Computed values

Formula, Symmetry, Case, Theory, Remark, Result
orthorhombic MnAl6, -, uniaxial strain ∥ [001]: -0.75%, LDA, -, mean density of states in a window of roughly ±0.4 eV centred on EF 0.336 states/eV per atom
Hf7NbC2N2, Pmm2, -, HSE06, -, mean density of states in a window of roughly ±0.4 eV centred on EF 0.325 states/eV per atom
Sc6TaO12, R-3, -, r2SCAN, -, mean density of states in a window of roughly ±0.4 eV centred on EF 0.583 states/eV per atom
Sn2Si5C6Ge, R3m, at 5 GPa, GFN1-xTB (tight binding), -, mean density of states in a window of roughly ±0.4 eV centred on EF 0.075 states/eV per atom
CrPd2Ni, I-4m2, -, PBEsol, -, mean density of states in a window of roughly ±0.4 eV centred on EF 1.225 states/eV per atom; highest spin moment of any atom 2.427 μB
ordered Hf1.5Ti0.5BiAs, P3m1, -, WC, -, mean density of states in a window of roughly ±0.4 eV centred on EF 0.374 states/eV per atom
Ni4AgPdSn8, C2/m, "biaxial ε∥ = -1%, (001) plane", LDA, -, mean density of states in a window of roughly ±0.4 eV centred on EF 0.373 states/eV per atom
ordered Pd4Ga3Sn0.5Ge0.5, R3, -, BEEF-vdW, -, mean density of states in a window of roughly ±0.4 eV centred on EF 0.239 states/eV per atom
Cu4CdSnS6, P2/m, -, r2SCAN, -, mean density of states in a window of roughly ±0.4 eV centred on EF 0.410 states/eV per atom
Ba6NiMn, P-31c, -, r2SCAN, not the ground state, mean density of states in a window of roughly ±0.4 eV centred on EF 1.008 states/eV per atom; spin polarisation of the electronic states near the Fermi level -21.02 %; Voigt–Reuss–Hill shear modulus 6.07 GPa; polycrystalline Young's modulus (Hill) 15.30 GPa; C11 19.86 GPa; C12 6.43 GPa
ordered SrZn2Sn0.25Ge0.25Si1.5, I-42m, -, PBEsol, -, mean density of states in a window of roughly ±0.4 eV centred on EF 0.184 states/eV per atom
InGaAlTe4, P-4, "P-4 ordering, 67% unlike pairs", HSE06, -, mean density of states in a window of roughly ±0.4 eV centred on EF 0.270 states/eV per atom
ordered Hf0.8Zr0.2S1.6Te0.4, C2/m, at 1.5 GPa, SCAN+rVV10, -, mean density of states in a window of roughly ±0.4 eV centred on EF 0.168 states/eV per atom
WMo2TiSe8, P3m1, +2.4% uniaxial strain along [11-20], r2SCAN, -, mean density of states in a window of roughly ±0.4 eV centred on EF 0.148 states/eV per atom
Y3Pd4As4, Immm, on the lattice of Y3Co4As4, vdW-DF3-opt2, -, mean density of states in a window of roughly ±0.4 eV centred on EF 0.383 states/eV per atom
Ti2Co5NiAl4, I4/mmm, -, HSE12s, -, mean density of states in a window of roughly ±0.4 eV centred on EF 0.348 states/eV per atom
Zr4Co7Ge6, Im-3m, -, WC, -, mean density of states in a window of roughly ±0.4 eV centred on EF 0.565 states/eV per atom
NbW2Al, P4/mmm, P4/mmm order with 33% unlike pairs, r2SCAN, -, mean density of states in a window of roughly ±0.4 eV centred on EF 0.652 states/eV per atom; E − E(I4/mmm ordering) -75.81 meV/atom
Sc2Co9Ga, P4/mmm, -, SCAN+rVV10, -, mean density of states in a window of roughly ±0.4 eV centred on EF 0.433 states/eV per atom; spin polarisation of the electronic states near the Fermi level -57.89 %; highest spin moment of any atom 1.636 μB
Ru5Pt2Si2Ge2, P3m1, at 20 GPa, PBEsol, -, mean density of states in a window of roughly ±0.4 eV centred on EF 0.609 states/eV per atom
TaHf7N4, P3m1, "biaxially strained by +1.6% in the (0001) plane, cell otherwise fixed", r2SCAN, -, mean density of states in a window of roughly ±0.4 eV centred on EF 0.516 states/eV per atom; strain energy per atom 11.36 meV/atom; mean biaxial stress (tension positive) 7.313 GPa
Ti6NbAl5, Cmmm, -, WC, -, mean density of states in a window of roughly ±0.4 eV centred on EF 0.900 states/eV per atom
Ti2Ir2CoCuAl2, P-4m2, up-up-down spin configuration, LDA, -, mean density of states in a window of roughly ±0.4 eV centred on EF 0.643 states/eV per atom; spin polarisation of the electronic states near the Fermi level 2.87 %; highest spin moment of any atom 0.761 μB; relative energy vs. the run started with all spins parallel 8.966 meV per Co atom
Mg2NiSe4, Imma, -, BEEF-vdW, -, mean density of states in a window of roughly ±0.4 eV centred on EF 0.548 states/eV per atom
C12H36Br2P4Tc, I-42m, at 3 GPa, r2SCAN+rVV10, -, mean density of states in a window of roughly ±0.4 eV centred on EF 0.051 states/eV per atom; spin polarisation of the electronic states near the Fermi level -98.93 %; highest spin moment of any atom 0.805 μB
CaZn, Cmcm, -, r2SCAN, -, mean density of states in a window of roughly ±0.4 eV centred on EF 0.723 states/eV per atom
HfNbSi4C6, Cm, -, MS2, -, mean density of states in a window of roughly ±0.4 eV centred on EF 0.298 states/eV per atom
HfMn3Ga8, P3m1, -, WC, -, mean density of states in a window of roughly ±0.4 eV centred on EF 0.490 states/eV per atom; spin polarisation of the electronic states near the Fermi level -8.36 %; highest spin moment of any atom 3.639 μB
Nb7Co6, R-3m, at 4 GPa, BEEF-vdW, -, mean density of states in a window of roughly ±0.4 eV centred on EF 1.074 states/eV per atom
TaMo3Se8, P-6m2, "biaxial ε∥ = +0.8%, (0001) plane", LDA, -, mean density of states in a window of roughly ±0.4 eV centred on EF 0.199 states/eV per atom
MnFePtNi, Pmmm, at 3 GPa, PBEsol, -, mean density of states in a window of roughly ±0.4 eV centred on EF 0.906 states/eV per atom; highest spin moment of any atom 2.966 μB
MgNiGaO4, Imma, -, r2SCAN, -, mean density of states in a window of roughly ±0.4 eV centred on EF 0.135 states/eV per atom; spin polarisation of the electronic states near the Fermi level 99.48 %; highest spin moment of any atom 0.907 μB